Simulation summary

rubidium tellurate in I4/mmm, No. 139, N dopant on an O site (NO) (next to 2 Te), site fraction 1/20 by r²SCAN+rVV10 → net spin moment of the cell 1 μB, largest spin moment on one atom 0.706 μB